According to r²SCAN+rVV10, a surface Ga atom (bonded to 3 O, and to N of the adsorbate; 1.8 Å below the adsorbate-free surface's top heavy atom; one of 2 alike) beside the adsorbed product of the step Ta(NMe2)5 → Ta(NMe2)4* + NMe2* on clean amorphous InGaZnO4 surface (coverage = 0.86/nm2) (remark: one small patch, and a learned potential made the glass; the product may have lower forms) has a shortest Ga–O bond length of 1.82 angstrom, a longest Ga-O bond distance of 1.90 angstrom and a Ga–N(ads) bond length of 1.94 angstrom.